Simulation summary

## IrAg2CuAl4 [P3m1], neutral Ag-on-Al antisite (next to 3 Ir), 32-atom cell, from the pure elements
HSE06 results
remark: doubtful: it includes the strain energy of another functional's geometry
defect formation energy: 2.15 eV

## Co3Fe2 [#139], neutral missing Fe atom (VFe), 25-atom cell, Fe-rich
SevenNet-0 (machine-learned potential) results
remark: doubtful: it relaxed to a cell whose proportions differ from the given one's by over 8%
defect formation energy: 1.77 eV

## MgZrO3 (magnesium zirconium trioxide) [#148], (11-20)-oriented surface, 8.0 Å film
OFR2 results
electron affinity: 2.57 eV

## ordered Hf0.5Ti0.5O2 [#109]
TM results
calculated band gap: 2.44 eV
measured: Hf0.5Ti0.5O2 (orthorhombic, Pbcn): optical gap = 3.42 eV (film, as deposited, indirect allowed transition, XPS Hf:Ti 0.48:0.52, optical absorption)

## Au6GeSr(11-20) slab [#166], 17.1 Å film
HSE06 results
remark: doubtful: it includes the strain energy of another functional's geometry
surface energy: 0.73 J/m²

## In2OTi6(111) slab [#225], 4.8 Å film
PBEsol results
work function: 4.59 eV

## IrNb [#51], Nb-site Fe (FeNb) (site 2 of 2), 1 in 12
r2SCAN results
lattice constant a: 13.66 Å
lattice constant b: 2.849 Å
lattice constant c: 4.828 Å
mean distance from the doped site to its 12 nearest neighbours: 2.778 Å
change in volume per atom: -1.323 %

## FeK3O9Ta2 [#164], neutral missing K atom (VK) (site 2 of 2), 30-atom cell
r²SCAN+rVV10 results
net spin moment of the cell: 7 μB
largest spin moment on one atom: 2.329 μB